r²SCAN gives Ru (P6_3/mmc, hexagonal) (under [2-1-10] uniaxial compressive stress) a Young's modulus (at small strain) of 512 GPa. r²SCAN predicts that Al2O3 (R-3c) (corundum-type structure, in compression along [0001], other stresses relaxed) has a Young's modulus (at small strain) of 465 GPa. r²SCAN gives Rh (Fm-3m, cubic) ([111] tensile deformation with full transverse and shear relaxation) a Young's modulus (at small strain) of 481 GPa. r²SCAN gives TaN (P-6m2, hexagonal) (WC prototype, [10-11] tensile loading, all other stresses zero) a Young's modulus (at small strain) of 591 GPa. r²SCAN gives RuAl (Pm-3m) (in tension along [221], other stresses relaxed) a Young's modulus (at small strain) of 321 GPa. r²SCAN gives SiO2 (P3_121, trigonal) (low-quartz structure, tension ∥ [10-1-1], all other σij = 0) (remark: the indices depend on the axes' setting, which may be turned 180° about c from the usual one) a Young's modulus (at small strain) of 126 GPa. r²SCAN predicts that Al (Fm-3m) (in tension along [210], other stresses relaxed) has a Young's modulus (at small strain) of 110 GPa. r²SCAN gives InP (F-43m, cubic) ([110] tensile deformation with full transverse and shear relaxation) a Young's modulus (at small strain) of 92 GPa.